Computed values

We ran r2SCAN+rVV10 on the band of the torsion of OH bonded to Si (the higher in wavenumber of 2 such; one mode per cell) at the reacting site after the step Hf-O-H* + InMe3 → Hf-O-InMe2* + CH4 (earlier: HfCl4 binds at O-H and loses Cl as HCl, then H2O replaces the grafted group's Cl with OH, releasing HCl (three times)) on α-cristobalite SiO2(101) with 4.9 single silanols per nm² (1.6 nm² cell) (remark: not checked against measurements; the product may have lower forms) and found that its IR intensity per cell from the dynamic dipole normal to the surface is 1.4 km/mol.

When an O atom (bonded to 1 Ga and 2 Zn; to 2 Ga and 2 Zn without the defect; 3.68 Å from the defect) at an O vacancy (charge +2; the missing O was bonded to 1 Ga and 2 Zn; nearest metals Zn at 1.8 Å, Ga at 1.9 Å, Zn at 2.2 Å, Ga at 3.1 Å and Zn at 3.4 Å) in a-GaZnO (Ga:Zn = 1:2) is calculated with r2SCAN (remark: not checked against measurements; a learned potential made the glass; includes a lasting rearrangement of the glass; without the cell's charged background, about 0.2 eV higher per unit of positive charge; with the core hole its sign may differ), the O 1s BE shift (initial state only) vs. mean O BE of the defect-free film is -0.31 eV and the ΔEB(O 1s, initial state) with respect to the same site in the defect-free cell is -0.36 eV.

We ran HSE06 on O vacancy decorated with 2 H atoms near the amorphous Al2O3/amorphous SiO2 interface (0.5 Å into the amorphous SiO2 from interface 1) (remark: one site in one model; this method missed its lab check) and found that its A_iso(27Al) of the atom with the highest spin population, q = -1 is 589.4 MHz.

When an O atom (bonded to 2 In and 1 Ga; 3.57 Å from the defect) at interstitial H (charge -1; as a hydroxyl; nearest metals In at 2.5 Å, In at 2.5 Å, In at 2.8 Å, In at 3.0 Å and In at 3.3 Å) in a-InGaO (In:Ga = 3:1) is calculated with r2SCAN (remark: such values missed their lab check; a learned potential made the glass; it may ionize in a larger cell; metals trap two of the electrons, and in HSE06 such forms are almost never as stable as charge +1; includes a lasting rearrangement of the glass), the ¹⁷O QCC (C_Q) is 5.49 MHz and the quadrupolar asymmetry parameter ηQ is 0.41.

We ran transition-state theory on r2SCAN+rVV10 on a single Si atom adsorbed on Al(110) (remark: this method missed its lab check on barriers; the prefactor is assumed, and may be tenfold off) and found that its rate per path of the adatom exchange mechanism with a surface-layer atom at 25 °C is 0.00033 s⁻¹, its rate per path of the adatom exchange mechanism with a surface-layer atom at 100 °C is 0.56 s⁻¹, its rate per path of the adatom exchange mechanism with a surface-layer atom at 250 °C is 2800 s⁻¹ and its rate per path of the adatom exchange mechanism with a surface-layer atom at 400 °C is 310000 s⁻¹.

When an interstitial oxygen atom in cobalt disilicide in Fm-3m (another low site, O next to 2 Si, host Co displaced off the lattice sites, 1.08 Å from the nearest ideal Co site) is calculated with r2SCAN (remark: rough, from a coarse k-mesh), the relaxation volume ΔV_rel is 7.5 Å^3.

We ran DD-PBE0 on HSE06 geometries on a complex of sulfur at a substitutional site and an interstitial nickel atom in elemental silicon (charge +1, spin 1/2, about C1 symmetry, nucleus: Si with 1 Ni at 2.28 Å and 3 Si at 2.31 to 2.34 Å, 2.28 Å from the atom with the most spin) (remark: the isotropic part lacks core polarization) and found that its ²⁹Si isotropic hyperfine coupling constant is -22.5 MHz and its axial spin-dipolar term b of the ²⁹Si A-tensor (A∥ = a_iso + 2b) is -18.4 MHz.

We ran r2SCAN on a complex of titanium on the hafnium site and an interstitial hydrogen atom in ordered Hf0.5Zr0.5O2 in Pc (polar orthorhombic phase, Hf and Zr in alternate (001) planes, charge -3, C1 symmetry, local vibrational mode: the highest of 3) and found that its harmonic vibrational frequency is 1546 cm^-1 and its ω_harm (defect H → D) is 1104 cm^-1.

When an In atom (bonded to 6 O; 2.63 Å from the defect) at interstitial H (charge +1; as a hydroxyl; nearest metals In at 2.5 Å, Ga at 2.6 Å, Zn at 2.6 Å, In at 2.6 Å and In at 2.7 Å) in amorphous 3:1:1 indium-gallium-zinc oxide is calculated with HSE06 on r2SCAN geometries (remark: such values missed their lab check, which had only other elements; a learned potential made the glass), the C_Q(¹¹⁵In) is -264 MHz.

When the reaction SiH2Cl2 → SiH2Cl* + Cl* (dissociative adsorption) on bare anatase TiO2(101) (1.16 nm² cell) is calculated with transition-state theory on RPBE//r2SCAN+rVV10 (remark: r2SCAN+rVV10 missed its lab check on barriers; other bonds change too), the decadic logarithm of the rate of passage over the barrier (s⁻¹ per empty site) starting from gas at 1 Torr and 200 °C is -5.2, the decadic logarithm of the rate of passage over the barrier (s⁻¹ per empty site) starting from gas at 1 Torr and 300 °C is -4.0 and the decadic logarithm of the rate of passage over the barrier (s⁻¹ per empty site) starting from gas at 1 Torr and 400 °C is -3.2.

We ran transition-state theory with Eckart tunneling on ωB97M-V//ωB97X-D3(BJ) on the gas-phase ligand exchange Hf(N(CH3)2)3Cp + BH3 → HfH(N(CH3)2)2Cp + BH2N(CH3)2 (remark: not checked against measurements; in ωB97M-V at 300 °C it's limited by collisions, so only an upper bound; overstated, as the saddle lies below the reactants) and found that its log₁₀ of the rate coefficient in cm³ molecule⁻¹ s⁻¹ at 100 °C in the high-pressure limit is -9.2, its log₁₀ of the rate coefficient in cm³ molecule⁻¹ s⁻¹ at 200 °C in the high-pressure limit is -9.2, its log₁₀ of the rate coefficient in cm³ molecule⁻¹ s⁻¹ at 300 °C in the high-pressure limit is -9.1 and its log₁₀ of the rate coefficient in cm³ molecule⁻¹ s⁻¹ at 400 °C in the high-pressure limit is -9.1.

We ran harmonic transition-state theory on RPBE//rev-vdW-DF2 on Cl transfer from adsorbed SiClCH2CHCH2 to the Ni/Si-terminated NiSi(010) surface (unit cell with b < a < c) to give SiCH2CHCH2* and Cl* and found that its log10 of the forward rate coefficient in s⁻¹ at 200 °C is 8.1, its log10 of the forward rate coefficient in s⁻¹ at 300 °C is 8.8, its log10 of the forward rate coefficient in s⁻¹ at 400 °C is 9.4 and its lg(k_rev/s⁻¹) at 300 °C, site-normalised, unit coverages is 10.0.